## Cu2InBSe4 (I-4)
r2SCAN results
net magnetic moment μ: 0.00 μB/atom

## La2ZnPdO6 (P21/c)
r2SCAN results
volumetric mass density: 7.27 g cm⁻³
decomposition energy (negative if stable): -58 meV atom⁻¹
crystal binding energy relative to isolated atoms: 5.47 eV per atom

## SrO3 (P-421m)
HSE06 results
calculated lowest direct bandgap: 4.56 eV

## wolframite-type MnMoO4 (P2/c)
r2SCAN+U with the gap of HSE06, with independent particles results
extinction coefficient κ of the film at a wavelength of 248 nm: 1.07
real part of the film's complex refractive index at 248 nm: 2.54

## LiMgH3 (R3c)
HSE06 results
calculated lowest direct bandgap: 5.45 eV

## Sc6Zr2O (P-3m1), (10-10) surface
r2SCAN results
surface energy σ: 1.38 J/m^2

## alpha-TiAu
PBEsol results
shear modulus: 70 GPa
Young's modulus E: 185 GPa

## PtS (R-3m)
optB86b-vdW results
calculated energy band gap: 0.00 eV
lab value: PtS (P42/mmc): optical gap = 0.8 eV (300 K, direct)

## BaSi7P10 (P1)
PBEsol, with the gap widened to HSE06's results
high-frequency dielectric constant with the band gap corrected to the HSE06 value: 10.1
static dielectric constant with the band gap corrected to the HSE06 value: 14.7

## NbMoB2 (Amm2), spin-orbit: if heavy
r2SCAN with the coupling to phonons results
Sommerfeld coefficient γ (r2SCAN, SOC-corrected where applicable): 5.84 mJ/(mol K²)

## DyCoSn (Pnma)
PBEsol results
volumetric mass density: 9.73 g cm⁻³
decomposition energy (negative if stable): -3 meV atom⁻¹
Fermi-level density of states: 0.71 per eV per atom

## Sr2InTaO6 (P21/c)
r2SCAN results
formation energy per atom: -2.98 eV per atom